First-principles data

## Ge<sub>2</sub>CO<sub>6</sub> [#21]
GGA-PBEsol results
density ρ: 3.571 g cm⁻³
average nearest-neighbor distance: 1.541 Å
a: 5.036 Å
b-axis lattice constant: 8.510 Å
unit-cell parameter c: 5.497 Å
average Ge-site bond length (4 nearest neighbors): 1.736 Å